{"formula": "Re-substituted 2H-WSe2 (P63/mmc, 12.5% of the W sublattice, 2.0×10²¹ dopants/cm³)", "case": "bulk layered crystal, periodic array of neutral dopants, at the undoped r2SCAN+rVV10 lattice, site symmetry mm2", "xc": "r²SCAN+rVV10", "remark": "not checked against measurements; another form is close in energy, and other methods may prefer it", "lattice strain along c if the cell were freed [%]": 0.077, "lattice strain perpendicular to c if the cell were freed [%]": -0.162, "linear lattice strain per dopant density [Å³]": -0.41, "theoretical change in the band gap from the dopants' lattice strain alone [eV]": 0.005}
{"formula": "aqueous cleavage of the Si-O bond of Si(OH)F2-OH by two HF", "case": "3 additional explicit water molecules, 1 M preassociated etchant, alternative associative pathway, not the lowest path found", "xc": "ωB97M-V/C-PCM//B3LYP-D4", "remark": "this method missed its lab check", "Gibbs energy barrier at 25 °C (largest rise from the reactants or any minimum reached first) [kJ/mol]": 46.5}
{"formula": "bixbyite In2O3", "sg": "Ia-3", "case": "Mo on In's site, charge +2, spin 1/2, on the In site with 6 O at a mean 2.19 Å, about C2 symmetry, nucleus: In with 6 O at 2.10 to 2.30 Å, 3.87 Å from the atom with the most spin, mean of 2 alike", "xc": "HSE06 hybrid DFT", "remark": "the isotropic part lacks core polarization", "isotropic ¹¹⁵In hyperfine coupling a [MHz]": 20.0, "axial ¹¹⁵In hyperfine coupling b (A∥ = a + 2b) [MHz]": 0.82}
{"formula": "single tantalum atom on the (10-10) face of ruthenium", "xc": "GGA-PBEsol", "distance to the nearest Ru atom (at the easiest hop's saddle) [Å]": 2.28, "height above the clean surface's outermost atom (at the easiest hop's saddle) [Å]": 1.41, "Bader charge (at the easiest hop's saddle) [e]": 0.84, "magnitude of its Hirshfeld spin moment (at the easiest hop's saddle) [μB]": 0.00}
{"formula": "bare c(4×4)β-reconstructed GaAs(001) surface", "case": "reaction Sb(CH3)3(g) → Sb(CH3)2* + CH3* (dissociative adsorption) at the two atoms of one dimer (bare As and bare As), dimer in the middle position of its block, in-plane cell area 1.28 nm²", "xc": "transition-state theory on r²SCAN+rVV10", "remark": "this method missed its lab check on barriers; one fragment hasn't reached its own site", "log10 of the rate of crossing the barrier in s⁻¹ (from the gas at 1 Torr, per free site, 400 °C)": -11.4, "log10 of the rate of crossing the barrier in s⁻¹ (from the gas at 1 Torr, per free site, 550 °C)": -8.8, "log10 of the rate of crossing the barrier in s⁻¹ (from the gas at 1 Torr, per free site, 700 °C)": -7.0, "log10 of the rate constant of crossing the barrier in s⁻¹ (from the adsorbed state, 400 °C)": -3.1, "log10 of the rate constant of crossing the barrier in s⁻¹ (from the adsorbed state, 550 °C)": 0.0, "log10 of the rate constant of crossing the barrier in s⁻¹ (from the adsorbed state, 700 °C)": 2.2}
{"formula": "amorphous InGaO_x (In/Ga = 1/1)", "case": "O atom (bonded to 4 In; 3.97 Å from the defect) at interstitial H (charge -1; as H on metal; nearest metals In at 1.8 Å, Ga at 2.9 Å, Ga at 3.0 Å, Ga at 3.2 Å and Ga at 3.3 Å)", "xc": "HSE06 on r²SCAN geometries", "remark": "such values missed their lab check; a learned potential made the glass; usually not the lowest form at this charge", "quadrupole coupling C_Q of ¹⁷O [MHz]": 0.64}
{"formula": "gaseous HfCl3(OSiMe3)", "case": "name: trichloro(trimethylsiloxo)hafnium", "xc": "binary-encounter-Bethe (BEB) theory on G0W0 levels//ωB97X-D3(BJ)", "remark": "not checked against measurements", "peak total electron-impact ionization cross section [Å²]": 28.0, "electron energy at the peak of the ionization cross section [eV]": 72}
{"formula": "monoclinic ZrO2", "sg": "P21/c", "case": "C on O's site next to Ca on Zr's site, charge -1, spin 1/2, on the O site with 3 Zr at a mean 2.09 Å, about C1 symmetry, nucleus: Zr with 7 O at 2.05 to 2.27 Å, 3.13 Å from the atom with the most spin", "xc": "HSE06 hybrid DFT", "remark": "the isotropic part is numerically unsure by about 3 MHz; the isotropic part lacks core polarization", "principal ⁹¹Zr hyperfine value (smallest in size) [MHz]": -13.6, "principal ⁹¹Zr hyperfine value (middle in size) [MHz]": -14.3, "principal ⁹¹Zr hyperfine value (largest in size) [MHz]": -20.2}
{"formula": "transition state of the gas-phase oxidative addition Ir(hfac)(CO) + H2O → IrH(hfac)(OH)(CO)", "case": "singlet path; hfac: hexafluoroacetylacetonate", "xc": "ωB97X-D3(BJ)", "O-H distance (breaking bond) [Å]": 1.43, "O-H Mayer bond order (breaking bond)": 0.31, "Ir-O distance (forming bond) [Å]": 2.04, "Ir-O Mayer bond order (forming bond)": 0.72, "Ir-H distance (forming bond) [Å]": 1.60, "Ir-H Mayer bond order (forming bond)": 0.73}
{"formula": "3C-GaP", "case": "(Cd_Ga–V_P) defect complex, charge +1, spin 1/2, about Cs symmetry, nucleus: P with 4 Ga at 2.36 Å, 5.79 Å from the atom with the most spin, mean of 2 alike", "xc": "HSE06 hybrid DFT", "remark": "this charge is never the stable one", "net spin on the atom (in its Voronoi cell) [electrons]": 0.004, "net s spin on the atom (in its PAW sphere) [electrons]": 0.001, "net p spin on the atom (in its PAW sphere) [electrons]": 0.002}
{"formula": "wurtzite GaN", "sg": "P6_3mc", "case": "(B_Ga–Fe_Ga) defect complex, global-minimum configuration found for each charge state", "xc": "HSE06 hybrid DFT", "remark": "not checked against measurements", "transition level above the valence band top at a hydrostatic volume change of -1.5% (0/-1) [eV]": 2.613, "transition level above the valence band top at a hydrostatic volume change of +1.5% (0/-1) [eV]": 2.539, "transition level above the valence band top at -2% biaxial strain in the (001) plane (0/-1) [eV]": 2.586, "transition level above the valence band top at +2% biaxial strain in the (001) plane (0/-1) [eV]": 2.412, "transition level above the valence band top at -1% strain under uniaxial stress along [100] in the most favourable orientation (0/-1) [eV]": 2.531, "transition level above the valence band top at +1% strain under uniaxial stress along [100] in the most favourable orientation (0/-1) [eV]": 2.521}
{"formula": "NiAl(110) (clean surface)", "case": "C atom (bonded to H and 2 C; one of 5 alike) of intact adsorbed phenol, at a coverage of 1.08/nm²", "xc": "r²SCAN+rVV10", "bond length C-H [Å]": 1.08, "bond length C-C [Å]": 1.39, "height above the adsorbate-free surface's top heavy atom [Å]": 3.7}
{"formula": "hexagonal La2O3", "sg": "P-3m1", "case": "Hf on La's site next to a vacancy of La, charge +1, spin 1/2, about C1 symmetry, nucleus: La with 7 O at 2.26 to 2.81 Å, 3.35 Å from the atom with the most spin", "xc": "DD-PBE0 on HSE06 geometries", "remark": "a lower, rearranged state exists; the isotropic part lacks core polarization", "isotropic ¹³⁹La hyperfine coupling a [MHz]": 12.6, "axial ¹³⁹La hyperfine coupling b (A∥ = a + 2b) [MHz]": 10.2}
{"formula": "hydroxylated (001) surface of anatase TiO2 with 4.7 terminal OH groups per nm²", "case": "C atom (in C4H13N2Si; bonded to 3 H and N; 2.2 Å above the adsorbate-free surface's top heavy atom) of the adsorbed product of the step O-H* + SiH(NMe2)3 → O-SiH(NMe2)2* + HNMe2, at a coverage of 0.78/nm²", "xc": "r²SCAN ΔSCF on r²SCAN+rVV10 geometries", "remark": "its lab check passed, but had no case like this; the real surface's full reconstruction is left out; the product may have lower forms", "core-level C 1s binding energy (from the vacuum level of the adsorbate-free surface, calibrated to one measured line) [eV]": 290.75}
{"formula": "bare InP(110)", "case": "etch step *InCl + Cl2(g) → *InCl-Cl + Cl (on 1 P), where Cl is shared with In (Cl2 splitting its Cl-Cl bond; once the site has reacted with 1 Cl2), 1.47 nm² cell", "xc": "r²SCAN+rVV10", "remark": "not checked against measurements", "adsorption energy before reaction (negative if bound) [eV]": -0.79, "reaction energy (from the separated reactants to the product) [eV]": -2.48}
{"formula": "amorphous InZnO_x (In/Zn = 5/1)", "case": "In atom (bonded to 5 O; 3.31 Å from the defect) at interstitial H (charge +1; as a hydroxyl; nearest metals In at 2.6 Å, In at 2.8 Å, In at 2.9 Å, In at 2.9 Å and In at 3.1 Å)", "xc": "r2SCAN meta-GGA", "remark": "not checked against measurements; a learned potential made the glass; without the cell's charged background, about 0.2 eV higher per unit of positive charge; with the core hole its sign may differ", "initial-state In 1s binding-energy shift (relative to its element's mean in the defect-free film) [eV]": 0.04, "initial-state In 1s binding-energy shift (relative to the same atom without the defect) [eV]": 0.06}